Computed values

(110)-oriented SrScCuSSe₂ surface in Cmcm, 11.2 Å thick film; r²SCAN; EA: 3.50 eV
NbWS2Te2, P substituting for S (next to 2 Nb and 1 W) in a sheet, 1 in 12; GGA-PBEsol (remark: doubtful: the cells may differ in a second way, such as a distortion that only some of them made, so their differences needn't come from the stated change); work function Φ: 4.90 eV